First-principles data

an interstitial O2 molecule in amorphous In-Zn oxide (In:Zn = 1:2), at a site beside a void where it rests at charge 0 as a triplet O2 molecule, with O bonded to Zn at 2.17 Å, Zn at 2.43 Å, and O bonded to no metal by r²SCAN (remark: a learned potential made the glass; not checked against measurements, and a related check on crystals missed; one site in one model; in a larger cell the conduction band may take its electrons) => effective correlation energy U 0.75 eV
isolated system of one neutral selenium atom and one neutral mercury atom, most stable electronic state found, E = 0 for the dissociated atoms by scalar-relativistic PBE0 (remark: not checked against measurements) => interaction energy (1.4 Å apart) 36.20 eV, interaction energy (1.5 Å apart) 22.90 eV, interaction energy (1.6 Å apart) 14.24 eV, interaction energy (1.8 Å apart) 4.938 eV, interaction energy (2 Å apart) 1.190 eV, interaction energy (2.2 Å apart) -0.086 eV
amorphous In-Ga-Zn-O (In:Ga:Zn = 10:1:1), O atom (bonded to 2 In and 1 Ga; 2.77 Å from the defect) at an O vacancy holding one H (charge +1; as H on metal; the missing O was bonded to 3 In; nearest metals In at 1.8 Å, In at 2.2 Å, In at 2.3 Å, In at 3.2 Å and In at 3.6 Å) by r²SCAN (remark: such values missed their lab check; a learned potential made the glass) => quadrupole coupling C_Q of ¹⁷O 5.68 MHz, field-gradient asymmetry η 0.52
[Ga(H2O)6]³⁺ + H3SiO4⁻ ⇌ [Ga(H3SiO4)(H2O)5]²⁺ + H2O in water, ligand, in any protonation state: silicate by ωB97M-V/SMD//B3LYP-D4 with 12 explicit outer waters plus a DLPNO-CCSD(T) correction found without them (remark: the same calculation in ωB97M-V/SMD missed its lab check; the method's mean absolute error on like measurements is 2.3 log units) => log10 of the binding constant at 25 °C 7.7
tetragonal (P42/nmc) ZrO2 with Si on 6.25% of the cation sites, clamped to the polar phase's (111) plane at -3% biaxial strain, in its own lowest orientation, one quasi-random Zr30Si2O64 cell by HSE06 on r2SCAN+rVV10 geometries (remark: the same calculation in r2SCAN+rVV10 missed its lab check; the tetragonal cell is distorted, and is tetragonal only on average) => energy relative to the antipolar Pbca film -99.4 meV per formula unit
clean Ru(0001) surface, reaction RuO4 → RuO3* + O* at a full inhibitor layer of ethanethiol (bound by EtSH → C2H5S* + ½ H2; 6.3 per nm²), surface cell area 1.57 nm², p = 10 Pa by transition-state theory on rev-vdW-DF2//r2SCAN+rVV10 (remark: not checked against measurements; each molecule is taken to wait as the bound ion; from a constrained structure, not a true saddle; the inhibitors move aside, over an unknown barrier; the rate leaves out the wait in a deeper state, so may be far too fast; the top may be a constrained point on the way into the layer; with estimated vibrations) => log10 of the reverse rate constant in s⁻¹ (250 °C) -8.6, log10 of the reaction probability per collision (250 °C) -4.9
a-Al2O3 with an OH site density of 7.2 sites/nm², reaction O-H* + Ru(EtCp)2 → O-Ru(EtCp)* + EtCpH (Ru(EtCp)2 = bis(ethylcyclopentadienyl)ruthenium) at a full inhibitor layer of bis(dimethylamino)dimethylsilane (bound by SiMe2(NMe2)2 + H* → SiC4H12N* + C2H7N; 1.8 per nm²), lateral cell area: 1.11 nm² by r2SCAN+rVV10 (remark: one patch of a glass that a learned potential made; the slab has a lower form) => Bader charge of the reacting O atom at the transition state -1.39 e, Bader charge of the reacting H atom at the transition state 0.38 e, Bader charge of the reacting Ru atom at the transition state 0.84 e, Bader charge of the reacting C atom at the transition state -0.17 e
interstitial O2 in an amorphous In–Ga–Zn oxide with atomic ratio In:Ga:Zn = 2:1:3, at a site beside a void where it rests at charge 0 as a triplet O2 molecule, with O bonded to Zn at 2.32 Å, and O bonded to Zn at 2.35 Å by HISS (remark: a learned potential made the glass; not checked against measurements, and a related check on crystals missed; one site in one model; includes a lasting rearrangement of the glass) => effective correlation energy U 0.12 eV
gas-phase dissociative ionization e⁻ + GaF3(PMe3) → GaF3 + PMe3⁺ + 2 e⁻ by PBE0-D3(BJ)//ωB97X-D3(BJ) (remark: not checked against measurements) => thermochemical threshold energy at 0 K 9.34 eV
InGaZnO4 (amorphous, 6.9 surface OH per nm²), surface O atom (bonded to Ga, and to Zr of the adsorbate; 0.5 Å below the adsorbate-free surface's top heavy atom) beside the adsorbed product of the step O-Zr(NEtMe)3* + H2O → O-Zr(NEtMe)2(OH)* + HNEtMe (earlier: Zr(NEtMe)4 binds at O-H and loses NEtMe as HNEtMe), adsorption density 0.86 nm⁻² by HSE06 ΔSCF on r2SCAN+rVV10 geometries (remark: its lab check passed, but had no case like this; one small patch, and a learned potential made the glass; the surface is metastable, as it has a lower form; the product may have lower forms) => core-level O 1s binding energy (from the vacuum level of the adsorbate-free surface, calibrated to one measured line) 534.75 eV, core-level O 1s binding-energy shift (relative to the substrate's own line) 0.21 eV
the gas-phase dissociative ionization e⁻ + MoCpMe2 → MoCpMe⁺ + CH3 + 2 e⁻ by B2GP-PLYP-D3(BJ)//ωB97X-D3(BJ) (remark: not checked against measurements; a ground state's spin is unsure) => thermochemical threshold energy at 0 K 8.42 eV
cubic boron arsenide, sodium in an interstitial position (Na_i), defects of charge +1 at 1 × 10²⁰ cm⁻³, no scattering by free electrons or holes by r2SCAN + T-matrix and Boltzmann transport (remark: this method missed its lab check on dopants that give free carriers) => reduction of the lattice thermal conductivity at 300 K 88 %, added thermal resistivity at 300 K 5.0 m K/kW
bare W(110), Hf(NO3)4 adsorbed on a full inhibitor layer of acetic acid (bound by AcOH → C2H3O2* + ½ H2; 7.4 per nm²), 1.48 nm² cell by transition-state theory on optB88-vdW//r2SCAN+rVV10 (remark: not checked against measurements; the adsorbed precursor is ionized, so this holds only at about one per cell; with estimated vibrations) => Arrhenius activation energy of molecular desorption (250 °C) 1.01 eV, log10 of the rate constant of molecular desorption in s⁻¹ (150 °C) 5.6, log10 of the rate constant of molecular desorption in s⁻¹ (250 °C) 7.9, log10 of the rate constant of molecular desorption in s⁻¹ (350 °C) 9.4
the gas-phase dissociative ionization e⁻ + P(CF3)3 → P(CF3)2 + CF3⁺ + 2 e⁻ by PBE0-D3(BJ)//ωB97X-D3(BJ) (remark: not checked against measurements) => thermochemical threshold energy at 0 K 11.84 eV
beta-Ga2O3 [C2/m], As on O's site, charge +2, spin 1/2, on the O site with 3 Ga at a mean 1.91 Å, about C1 symmetry, nucleus: O with 1 As at 1.83 Å and 2 Ga at 1.93 to 2.13 Å, 1.83 Å from the atom with the most spin by r2SCAN on HSE06 geometries (remark: this charge is never the stable one; in a test radical the isotropic part was over 25% off the all-electron value) => isotropic ¹⁷O hyperfine coupling a -10.6 MHz, axial ¹⁷O hyperfine coupling b (A∥ = a + 2b) -9.79 MHz
GaAs(110), with one OH on each top Ga and one H on each top As, etch step *Ga + *AsH2 + HCl(g) → *Ga-Cl + AsH3(g) (HCl turning AsH2 into AsH3; once the site has reacted with 1 HCl), 1.35 nm² cell by HSE06-D3(BJ)//r2SCAN+rVV10 (remark: not checked against measurements; a surface atom is also pulled from its site; the surface is metastable, as it has a lower form) => reaction energy (from the separated reactants to the separated products) 0.41 eV, reaction energy (from the separated reactants to the adsorbed products, before desorption) 0.15 eV